Within PBEsol ΔSCF on r²SCAN+rVV10 geometries, a Cl atom (bonded to P; one of 3 alike) of intact adsorbed PCl3 on adsorbate-free Ir(111) (coverage 0.98 × 10¹⁴ cm⁻²) (remark: its lab check passed, but had no case like this; at best metastable, as a reacted form is lower) is found to have a Cl 2p3/2 core-level binding energy (CLBE, Fermi-level reference, aligned to one measured peak) of 199.14 eV. A Fe-for-Al substitution in rhombohedral LaAlO<sub>3</sub> (space group No. 167) was studied in HSE06 hybrid DFT (remark: this charge state isn't settled), where its nearest-neighbour distance d<sub>NN</sub> of Fe (neighbour: O), charge 0 equals 1.97 Å, its displacement of Fe from the lattice site in charge state 0 equals 0.00 Å, its nearest-neighbour distance d<sub>NN</sub> of Fe (neighbour: O), charge -1 equals 2.02 Å and its displacement of Fe from the lattice site in charge state -1 equals 0.00 Å. the reaction SiH<sub>3</sub>CH<sub>3</sub>* → CH<sub>3</sub>* + SiH<sub>3</sub>* on Si-terminated tetragonal MoSi<sub>2</sub>(112) precovered with 5.6 I per nm² (surface cell area 1.24 nm²) was studied in harmonic transition-state theory on rev-vdW-DF2 (remark: this method missed its lab check on clean surfaces' barriers; the surface itself rearranges; the barrier may be far too high, as the path may not begin at the reactant's lowest pose; the layer rearranges into a higher form than its reference, and a lower one may exist; the search may have missed a lower arrangement of the layer), where its 200 °C forward rate constant, log10(k/s⁻¹) equals -11.8, its 300 °C forward rate constant, log10(k/s⁻¹) equals -7.8, its 400 °C forward rate constant, log10(k/s⁻¹) equals -5.0 and its log10 of the reverse rate constant in s⁻¹ at 300 °C, per site at unit coverages equals -2.9. Within optB88-vdW//rev-vdW-DF2, H loss from cyclo[CH<sub>2</sub>CH<sub>2</sub>CH<sub>2</sub>CH<sub>2</sub>CH<sub>2</sub>CH]* to the surface, giving cyclo[CH<sub>2</sub>CH<sub>2</sub>CH<sub>2</sub>CH<sub>2</sub>CHCH]* + H*, on Si/Ti-terminated Ti<sub>5</sub>Si<sub>3</sub>(0001) (remark: not checked against measurements; the program warned about an electronic state) is found to have an energy change of the surface reaction, each species adsorbed on its own of -0.67 eV. Within RPBE//rev-vdW-DF2, the reaction CH3C* → CH2C* + H* on Rh(100) (remark: not checked against measurements) is found to have an energy change of the surface reaction, each species adsorbed on its own of 0.30 eV. the prereaction complex for gas-phase formation of Hf(NH<sub>2</sub>)<sub>2</sub>I<sub>2</sub> and HI from Hf(NH<sub>2</sub>)I<sub>3</sub> and NH<sub>3</sub> by protonolysis (singlet spin state) was studied in r²SCAN-D4//ωB97X-D3(BJ) (remark: not checked against measurements), where its ΔH_298 with respect to the isolated reactants equals -86.0 kJ mol⁻¹. Dissolved Au in cubic W (space group No. 223) was studied in r2SCAN meta-GGA (remark: this method missed its lab check on differences between solutes), where its equilibrium vacancy-mechanism diffusion activation energy Q, measured from its lowest-energy site equals 6.73 eV. Ti on Ga's site in zinc-blende GaAs (space group F-43m) (charge -1, spin 1, about Td symmetry, nucleus: Ga with 4 As at 2.42 to 2.47 Å, 4.03 Å from the atom with the most spin, mean of 12 alike) was studied in HSE06 hybrid DFT, where its Voronoi spin population of the atom equals 0.011 electrons, its l = 0 projected spin population in the atom's PAW sphere equals 0.006 electrons and its p contribution to the site's PAW-sphere spin magnetisation equals 0.005 electrons. Within r²SCAN ΔSCF, the O atom (of those within 4 Å) whose 1s level changes most at an O vacancy holding one H (charge -1; with two electrons trapped on metals) in amorphous ternary oxide containing indium and zinc in a mole ratio of 2 to 1 (remark: not checked against measurements; a learned potential made the glass; without the cell's charged background, about 0.2 eV higher per unit of positive charge; most sites may ionize in a larger cell; some sites aren't minima in HSE06; some sites include a lasting rearrangement of the glass; most sites are probably less stable than at charge +1) is found to have an average O 1s binding energy shift of the 5 O atoms coordinated by 4 In, with respect to the O average in the defect-free film of -0.01 eV. Within r²SCAN with semicore states, an O atom (bonded to 4 Zn at 1.87 to 2.19 Å) in amorphous ternary oxide containing indium and zinc in a mole ratio of 1 to 5 (sample 6, generated by quenching, no defect introduced) (remark: such values missed their lab check; a learned potential made the glass) is found to have a nuclear quadrupole coupling constant C_Q of ¹⁷O of 3.11 MHz. HfO<sub>2</sub>:Y,Mo (12.5 and 6.25 cat%, respectively) in the monoclinic P21/c phase (stress-free, Hf<sub>26</sub>Y<sub>4</sub>Mo<sub>2</sub>O<sub>64</sub> SQS supercell, one configuration) was studied in HSE06 hybrid DFT (remark: not checked against measurements), where its pseudocubic short-axis length equals 5.157 Å, its middle pseudocubic lattice parameter equals 5.192 Å and its longest pseudocubic lattice constant equals 5.339 Å. Within HSE06 hybrid DFT, the H-decorated C_O defect in the near-interface region of a-Al<sub>2</sub>O<sub>3</sub> on bixbyite In<sub>2</sub>O<sub>3</sub>(001) (located in bixbyite-type In<sub>2</sub>O<sub>3</sub> at a distance of 6.2 Å from interface 1) (remark: one site in one model; includes a wider rearrangement of the stack; this method missed its lab check) is found to have an E<sub>V</sub>-referenced ε(+3/-1) of bixbyite In<sub>2</sub>O<sub>3</sub> of 2.51 eV.